| compound | space group | system | functional | remark | result |
|---|---|---|---|---|---|
| SnZnSe₂ | - | two-dimensional crystal | HSE06@PBE | doubtful | ionization potential 5.7 eV |
| LaGdH₆ | R3̄m, #166 | - | DFT-PBE | doubtful | density of states within about 0.2 eV of the Fermi level 0.135 states/eV per atom; spin polarisation near the Fermi level -86.59 % |
| CdZn₂STe₂ | Cm, #8 | - | DFT-r2SCAN | - | lattice constant a 14.12 Å; lattice constant b 4.231 Å; lattice constant c 6.002 Å; density 5.397 g/cm³; mean distance to the nearest neighbour 2.487 Å; β of the conventional cell 114.4 ° |
| Cu2GeO2 | C2/c | - | PBE0 | - | calculated smallest direct gap 3.338 eV |